Calculated properties

bixbyite In$_{2}$O$_{3}$, substitutional Os impurity at the In site (OsIn), charge +1, spin 1, on the In site with 6 O at a mean 2.18 Å, about Ci symmetry, nucleus: In with 6 O at 2.13 to 2.24 Å, 3.36 Å from the atom with the most spin, mean of 2 alike by HSE06 => ¹¹⁵In nuclear quadrupole coupling constant 138 MHz, η 0.62, local spin population from Voronoi analysis 0.000 electrons